First-principles data

compound  case  theory  remark  result
SiH3(NMe2) adsorbed on hydroxylated bixbyite In2O3(111), with 3.4 bridging OH per nm²  coverage 0.56 per nm², reacted: split into SiC2H8N (on O) and H (on O), 1 Si-H bond opened  rev-vdW-DF2//r2SCAN+rVV10  not checked against measurements; electrons probably enter the slab's conduction band, so it's sensitive to the cell and method; other products may be lower  reactive adsorption energy relative to the gas-phase molecule (negative = exothermic) -1.92 eV
amorphous InGaZnO4 of low density (5.24 g/cm³)  O atom (of a hydroxyl; neighbours Ga at 2.02 Å (which has 5 O), In at 2.18 Å (5 O); H at 1.002 Å; 1.0 Å from the defect) at interstitial H (charge -1; as a hydroxyl; nearest metals Ga at 2.5 Å, In at 2.6 Å, In at 2.9 Å, Ga at 2.9 Å and In at 3.0 Å)  HSE06 ΔSCF on r2SCAN geometries  a learned potential made the glass; metals trap two of the electrons, and in HSE06 such forms are almost never as stable as charge +1; includes a lasting rearrangement of the glass; without the cell's charged background, about 0.2 eV higher per unit of positive charge  ΔEB(O 1s) with respect to the pristine-film O average 0.69 eV
the reaction acac* → CH3C(O)CC(CH3)O* + H* on Al/Rh-terminated RhAl(110)  acac: acetylacetonate  optB88-vdW//rev-vdW-DF2  not checked against measurements  surface reaction energy ΔE, each adsorbate in its own cell -0.14 eV
pyrrole adsorbed on bare Co(0001)  coverage 1.19 per nm², intact  rev-vdW-DF2  the same calculation in r2SCAN+rVV10 missed its lab check  adsorption energy, defined as E(adsorbate/surface) − E(surface) − E(free adsorbate) -1.37 eV